rVV10 run on CoZr2 (I4/mcm) finished: magnetic moment = 0.00 μ_B/atom